At the r2SCAN+rVV10 level, LiSc(IO3)4 (P-1) shows a mean Bader basin volume (Li) of 3.2 Å³, a mean Bader basin volume (Sc) of 8.3 Å³, a mean Bader basin volume (I) of 16.1 Å³ and a mean Bader basin volume (O) of 15.6 Å³.